- cubic ZrO2 [Fm-3m], (211) surface, ending in half a plane of ZrO2 over ZrO2, from the bulk band edges: HSE EA 2.34 eV [measured: ZrO2 (phase not stated): electron affinity = 2.5 eV]
- GaVO4 [C2/m], interstitial O: HSE (2+/+) level relative to the valence band maximum 1.09 eV, (2+/+) level's depth below the conduction band minimum 2.62 eV, (+/0) level relative to the valence band maximum 1.68 eV, (+/0) level's depth below the conduction band minimum 2.03 eV, (0/2-) level relative to the valence band maximum 1.95 eV, (0/2-) level's depth below the conduction band minimum 1.77 eV